DFT results

We ran r2SCAN+SOC on Ti2CoAl3 (space group P63/mmc, hexagonal) and found that its magnetic anisotropy constant K is 0.044 MJ/m³, its MCA energy is 0.0081 meV per magnetic atom, its magnetocrystalline anisotropy field μ₀H_A is 0.30 T, its magnetic hardness parameter κ is 0.65 and its upper limit of the energy product is 26 kJ/m³.
We ran r2SCAN+rVV10 shifted to the HSE06 gap on Rb2HgTeS (space group P21/m, monoclinic) and found that its α at 589 nm (direct transitions only) is 4.9 per μm.
We ran DFT (r2SCAN) on La3BCCl3 (space group P-1, triclinic) and found that its E_hull is 0.0 meV atom⁻¹, its cohesive energy (E_coh) is 5.42 eV per atom, its total DOS at the Fermi energy is 0.19 per eV per atom, its Sommerfeld parameter γ from the bare DOS at E_F is 3.60 mJ/(mol K²) and its ρ_calc is 5.07 g/cm^3.
We ran r2SCAN+SOC on Ti6CoBi2 (space group P-62m, hexagonal) and found that its orbital magnetic moment of cobalt with spins along c is 0.017 Bohr magnetons.
When Mo2Co3Ga (space group P63/mmc) is calculated with r2SCAN+SOC, the orbital magnetic moment of molybdenum with spins along c is 0.010 Bohr magnetons, the orbital magnetic moment of gallium with spins along c is 0.001 Bohr magnetons, the Mo orbital magnetic moment (spin quantization axis along a) is 0.000 Bohr magnetons and the Ga orbital magnetic moment (spin quantization axis along a) is -0.003 Bohr magnetons.
We ran r2SCAN+SOC on NiVSe4 (space group P2/m, monoclinic) and found that its magnetic anisotropy constant K is 0.15 MJ/m³ and its MCA energy is 0.056 meV per magnetic atom.
We ran r2SCAN+SOC on Ni8Pt2Si (space group C2/m, monoclinic) and found that its μ_orb of Pt (spins ∥ [0.66 0 1]) is 0.066 Bohr magnetons and its μ_orb of Pt (spins ∥ [−0.21 0 1]) is 0.080 Bohr magnetons.
We ran r2SCAN with HSE06 band edges on Tb incorporated on the Nb sublattice in monoclinic AlNbO4 (growth conditions giving the lowest defect formation energy) (remark: further charges may be stable) and found that its E_f(q = 0, E_F = E_VBM) is 4.39 eV, its E_f(q = -1, E_F = E_VBM) is 6.72 eV and its E_f(q = -2, E_F = E_VBM) is 9.38 eV.
We ran DFT (r2SCAN) on NiIn4 (space group Im-3m, cubic) and found that its E_hull is 55 meV atom⁻¹.
We ran r2SCAN+rVV10 with HSE06 band edges on I41md NbAs(001) on Pnma SrY2O4(001) (remark: this method failed a lab check: a barrier's change between two metals on one substrate) and found that its Schottky barrier to the conduction band is 2.63 eV and its Schottky barrier to the valence band is 2.67 eV.
We ran r2SCAN+SOC on Ti3FeC (space group Cmcm, orthorhombic) and found that its magnetic anisotropy constant K is 0.10 MJ/m³ and its MCA energy is 0.042 meV per magnetic atom.
We ran DFT (r2SCAN) on MgNi3C (space group Pm-3m, cubic) and found that its magnon stiffness constant D is 167 meV Å² and its A_ex is 0.70 pJ/m.
When BaSrAl (space group I4mm) is calculated with DFT (r2SCAN), the V_zz at the Ba nucleus is -1.17 ×10²¹ V/m², the EFG asymmetry parameter η at the Ba site is 0.00, the unsigned quadrupole coupling constant (QCC) of Ba is 6.67 MHz, the highest Ba NQR frequency is 3.33 MHz, the V_zz at the Sr nucleus is 3.17 ×10²¹ V/m² and the EFG asymmetry parameter η at the Sr site is 0.00.
We ran r2SCAN+U+rVV10 on Rb3Ag2CuCl8 (space group C2/m, monoclinic) and found that its V_zz at the Ag nucleus is -13.5 ×10²¹ V/m², its EFG asymmetry parameter η at the Ag site is 0.09, its V_zz at the Cu nucleus is -8.81 ×10²¹ V/m², its EFG asymmetry parameter η at the Cu site is 0.09, its unsigned quadrupole coupling constant (QCC) of Cu is 46.9 MHz and its highest Cu NQR frequency is 23.5 MHz.
When AlCrS3 (space group Pnma, orthorhombic) is calculated with DFT (r2SCAN), the Neel temperature is 40 K and the largest spin-wave velocity is 1.5 km/s.
We ran r2SCAN with HSE06 band edges on Cl incorporated on the O sublattice in Ba3Sn2O7 (space group I4/mmm, tetragonal) (Wyck. 4e, frac. coords 0 0 0.31, defect's lowest-energy growth limit) (remark: further charges may be stable) and found that its E_f(q = +1, E_F = E_VBM) is -1.26 eV and its E_f(q = 0, E_F = E_VBM) is 2.26 eV.